DFT results

orthorhombic Pt5Ga3 (Cmmm, no. 65), r2SCAN-optimized geometry with lattice parameters c < a < b
functional: r²SCAN
remark: the lattice has imaginary phonons at 295 K in one or more functionals
product ρλ of resistivity and mean free path (constant mean free path, along a): 10.1 ×10⁻¹⁶ Ω m²
product ρλ of resistivity and mean free path (constant mean free path, along b): 30.8 ×10⁻¹⁶ Ω m²
product ρλ of resistivity and mean free path (constant mean free path, along c): 13.4 ×10⁻¹⁶ Ω m²
product ρλ of resistivity and mean free path (constant mean free path, from the conductivity's mean over directions): 14.6 ×10⁻¹⁶ Ω m²